Compound & System & Theory & Remark & Thermodynamic charge-state transition energy (+1/0) from the top of the silicon valence band [eV] & Trap level depth E$_c$ − E$_t$ for the +1/0 transition, relative to E$_c$ of silicon [eV] & Fermi level above the amorphous SiO$_2$ VBM at which charge states +1 and 0 have equal formation energy [eV] & E$_C$ − E$_t$ (+1/0, a-SiO$_2$) [eV] \\
\hline
a Si dangling bond (backed by two Si and one O) near the interface of SiO2 on Si(001) (model 3) & 0.8 Å into the Si from interface 2 & HSE06 & one site in one model; this method failed its lab check & 0.55 & 0.58 & 4.70 & 2.77 \\